Simulation summary

Crystal	Symmetry	Case	Theory	Remark	Result
Mg₂SnSiN₄	#82	Ag at the Mg position (Ag_Mg) (site 1 of 2), on 1 of 8 sublattice sites	PBEsol	doubtful	M_tot per cell 0.114 μ_B; largest on-site spin moment 0.028 μ_B
CuAlCr₄S₈	#119	Mn at the Cr position (Mn_Cr), on 1 of 8 sublattice sites	r2SCAN+rVV10	-	M_tot per cell 23 μ_B; largest on-site spin moment 2.750 μ_B
beta-Si₃N₄	#176	neutral N vacancy defect (Vac_N) (site 1 of 2), 28-atom host supercell	mBJ	doubtful	M_tot per cell 1 μ_B
GeSi₃	#187	P at the Si position (P_Si) (site 3 of 3), x_P = 16.7%	WC	doubtful	M_tot per cell 0.001 μ_B; largest on-site spin moment 0.000 μ_B
Cd₂SSe	#160	P at the Se position (P_Se) (site 2 of 2), x_P = 12.5%	LDA	doubtful: the moment doesn't fit the electron count, so bands are partly filled on this k-mesh	M_tot per cell 0.556 μ_B; largest on-site spin moment 0.131 μ_B
Al₃Ga₂N₅	#166	Mg at the Ga position (Mg_Ga), x_Mg = 25%	PBE	doubtful	M_tot per cell 0.128 μ_B; largest on-site spin moment 0.052 μ_B
NaH	Fm-3m	neutral Na vacancy, 32-atom cell	PBEsol	-	M_tot per cell 1 μ_B; largest on-site spin moment 0.037 μ_B
GaAlNP	R3m	Zn substituting for Al, 1 in 7	PBE	doubtful	M_tot per cell 0.026 μ_B; largest on-site spin moment 0.002 μ_B
YScAl₂N₄	#10	Zn at the Al position (Zn_Al) (site 1 of 2), on 1 of 8 sublattice sites	mBJ	doubtful: the moment doesn't fit the electron count, so bands are partly filled on this k-mesh	M_tot per cell 0.880 μ_B; largest on-site spin moment 0.122 μ_B
ZrTiO₄	#12	Sb at the Ti position (Sb_Ti), on 1 of 6 sublattice sites	PBE	doubtful: the moment doesn't fit the electron count, so bands are partly filled on this k-mesh	M_tot per cell 0.740 μ_B; largest on-site spin moment 0.118 μ_B
In5Sc3N8	Cmm2	Zn substituting for In (site 3 of 4), 20% Zn	PW91	doubtful	M_tot per cell 0.201 μ_B; largest on-site spin moment 0.065 μ_B
In₃AlP₃Sb	#38	neutral antisite Al on the Sb sublattice (Al_Sb), 32-atom host supercell	LAK	doubtful: the moment doesn't fit the electron count, so bands are partly filled on this k-mesh	M_tot per cell 1.222 μ_B; largest on-site spin moment 0.097 μ_B
Cd3SSe2	P3m1	Sb substituting for Cd (site 6 of 6), 1 in 18	PBEsol	doubtful: the moment doesn't fit the electron count, so bands are partly filled on this k-mesh	M_tot per cell 0.778 μ_B; largest on-site spin moment 0.164 μ_B
SnSiS₂Se₂	#5	Cl at the Se position (Cl_Se), x_Cl = 25%	PBEsol	-	M_tot per cell 0.990 μ_B; largest on-site spin moment 0.145 μ_B
KNaLi2Se2	P4mm	Br substituting for Se (site 1 of 2), 1 in 8	LDA	doubtful	M_tot per cell 0.000 μ_B; largest on-site spin moment 0.000 μ_B
Ga₃AlN₄	#215	neutral Al vacancy defect (Vac_Al), 32-atom host supercell	AM05	-	M_tot per cell 3 μ_B; largest on-site spin moment 0.538 μ_B